HSE06-D3(BJ)//r2SCAN+rVV10 with a ωB97M-V cluster correction gives the etch step (*Ge)2(*GeH)GeH + HF(g) + H2O(g) → (*Ge)2GeHF + *GeH2 + H2O(g) (HF breaking the Ge-Ge dimer bond, with H2O as the proton's relay) on Ge(100)-(2×1), with one H on each dimer atom (1.28 nm² cell) (remark: not checked against measurements) a co-adsorption energy of both molecules before reaction (negative if bound) of -0.73 eV. RPBE//r2SCAN+rVV10 predicts that the reaction O-Fe(C5H5)* + H2O + H2O → O-Fe(OH)* + CpH + H2O (co-reactant's ligand exchange; following O-H* + FeCp2 → O-Fe(C5H5)* + CpH; the grafted Fe is bonded to one O and one OH of the surface) on hydroxylated (101) surface of α-cristobalite SiO2, 4.9 OH nm⁻², all single silanols (in-plane supercell area 1.63 nm²) (remark: not checked against measurements) has a co-adsorption energy of both molecules before reaction (negative if bound) of -0.60 eV, a reaction energy (from the separated reactants to the separated products) of 0.10 eV, a reaction energy (from the separated reactants to the adsorbed products, before desorption) of -1.06 eV and a desorption energy of both gaseous products of 1.17 eV. rev-vdW-DF2//r2SCAN+rVV10 gives the etch step *Ga + *OH + HF(g) + NH3(g) → *Ga-F + H2O(g) + NH3(g) (HF turning OH into H2O, with NH3 as the proton's relay) on GaN(0001) (0.75 ML OH + 0.25 ML H2O, occupying all Ga top sites) (1.05 nm² slab cell) (remark: not checked against measurements; the polar slab has an unscreened field; the surface is metastable, as it has a lower form) a co-adsorption energy of both molecules before reaction (negative if bound) of -1.21 eV, a reaction energy (from the separated reactants to the separated products) of -0.26 eV, a reaction energy (from the separated reactants to the separated products, at the best site found) of -0.33 eV, a reaction energy (from the separated reactants to the adsorbed products, before desorption) of -1.07 eV and a desorption energy of both gaseous products of 0.81 eV. HSE06-D3(BJ)//r2SCAN+rVV10 with a CCSD(T) cluster correction gives the etch step (*N)2(*NH)SiF + HF(g) + NH3(g) → (*N)(*NH)SiF2 + *NH + NH3(g) (HF breaking the Si-N back bond (to *N), with NH3 as the proton's relay) on β-Si3N4(0001) slab covered with 6.0 F/nm² and 6.0 NH/nm² (A_cell = 1.50 nm²) (remark: not checked against measurements) a co-adsorption energy of both molecules before reaction (negative if bound) of -0.99 eV. rev-vdW-DF2//r2SCAN+rVV10 predicts that the etch step *Ga + *AsH + HCl(g) + H2O(g) → *Ga-Cl + *AsH-H + H2O(g) (HCl splitting its H-Cl bond over Ga and AsH, with H2O as the proton's relay) on GaAs(110) terminated by one OH per top Ga and one H per top As (1.35 nm² slab cell) (remark: not checked against measurements; the surface is metastable, as it has a lower form) has a co-adsorption energy of both molecules before reaction (negative if bound) of -1.10 eV and a reaction energy (from the separated reactants to the separated products) of -0.01 eV. rev-vdW-DF2//r2SCAN+rVV10 gives the etch step (*N)(*O)2SiF + HF(g) + HF(g) → (*N)(*O)SiF2 + *OH + HF(g) (HF breaking the Si-O back bond, with a second HF as the proton's relay) on a-Si2N2O with coverages of 1.7 nm⁻² for NH2, 3.4 nm⁻² for OH and 3.4 nm⁻² for NH (reacting Si with initial Si–F 1.59 Å, Si–O 1.62 and 1.62 Å and Si–N 1.70 Å, 1.62 Å bond cleaved, 1.18 nm² supercell) (remark: not checked against measurements; one patch of a glass that a learned potential made; one site of one small amorphous model; the surface is metastable, as it has a lower form) a co-adsorption energy of both molecules before reaction (negative if bound) of -1.47 eV. HSE06-D3(BJ)//r2SCAN+rVV10 predicts that the etch step (*GeH)(*Si)2Si(OH) + H2O(g) + H2O(g) → (*Si)2Si(OH)2 + *GeH2 + H2O(g) (H2O breaking the Si-Ge dimer bond, with a second H2O as the proton's relay) on H/Si0.5Ge0.5(100)-(2×1) at a coverage of one H on each dimer atom (initial d(Si–O) = 1.66 Å, d(Si–Si) = 2.35 and 2.36 Å, d(Si–Ge) = 2.47 Å at the reacting Si, 2.47 Å bond cleaved, 1.22 nm² supercell) (remark: not checked against measurements; one random arrangement of the alloy) has a co-adsorption energy of both molecules before reaction (negative if bound) of -0.83 eV, a reaction energy (from the separated reactants to the separated products) of -0.89 eV, a reaction energy (from the separated reactants to the adsorbed products, before desorption) of -1.18 eV and a desorption energy of the gaseous product of 0.29 eV. r2SCAN+rVV10 gives the etch step (*Si)(*SiH)2Si(OH) + H2O(g) + NH3(g) → (*SiH)2Si(OH)2 + *SiH + NH3(g) (H2O breaking the Si-Si back bond, with NH3 as the proton's relay) on H/Si(110) at a coverage of one H on every top-layer Si atom (A_cell = 1.25 nm²) (remark: not checked against measurements) a co-adsorption energy of both molecules before reaction (negative if bound) of -0.94 eV, a reaction energy (from the separated reactants to the separated products) of -0.53 eV, a reaction energy (from the separated reactants to the adsorbed products, before desorption) of -0.70 eV and a desorption energy of the gaseous product of 0.17 eV.